Simulation summary

[r2SCAN+rVV10] silver bismuth disulfide (R-3m, No. 166): electric field gradient (EFG) V_zz at sulfur nuclei = 3.11 ×10²¹ V/m², η_Q(S) = 0.00, magnitude of the S quadrupole coupling constant = 5.22 MHz, highest nuclear quadrupole resonance frequency of sulfur = 2.61 MHz
[r²SCAN] Zn₃Ni₂Si (Fd-3m, No. 227): electric field gradient (EFG) V_zz at nickel nuclei = -4.00 ×10²¹ V/m², η_Q(Ni) = 0.00, magnitude of the Ni quadrupole coupling constant = 15.7 MHz, highest nuclear quadrupole resonance frequency of nickel = 7.83 MHz, electric field gradient (EFG) V_zz at zinc nuclei = -5.64 ×10²¹ V/m², η_Q(Zn) = 0.36